First-principles data

PbPoS$_{3}$ [No. 161]
functional: r2SCAN with spin-orbit coupling
spin splitting at the conduction edge in r2SCAN: 86 meV
linear coefficient of the conduction edge's spin splitting in r2SCAN: 1.06 eV Å
share of Rashba's pattern in the conduction edge's spins in r2SCAN: 100 %
share of the conduction edge's spins on one axis in r2SCAN: 50 %
overall share of the conduction edge's spins on one axis in r2SCAN: 50 %
valley splitting of the valence edge in r2SCAN: 0.000 meV

PbGeTeSe [No. 160]
functional: r2SCAN with spin-orbit coupling
spin splitting at the conduction edge in r2SCAN: 100 meV
linear coefficient of the conduction edge's spin splitting in r2SCAN: 2.02 eV Å
share of Rashba's pattern in the conduction edge's spins in r2SCAN: 95 %
share of the conduction edge's spins on one axis in r2SCAN: 65 %
overall share of the conduction edge's spins on one axis in r2SCAN: 53 %
valley splitting of the valence edge in r2SCAN: 0.000 meV

LuCuZn2Te4 [R3m]
functional: r2SCAN with spin-orbit coupling
spin splitting at the conduction edge in r2SCAN: 0.000 meV
linear coefficient of the conduction edge's spin splitting in r2SCAN: 0.24 eV Å
share of Rashba's pattern in the conduction edge's spins in r2SCAN: 61 %
share of the conduction edge's spins on one axis in r2SCAN: 99 %
overall share of the conduction edge's spins on one axis in r2SCAN: 44 %
valley splitting of the valence edge in r2SCAN: 0.000 meV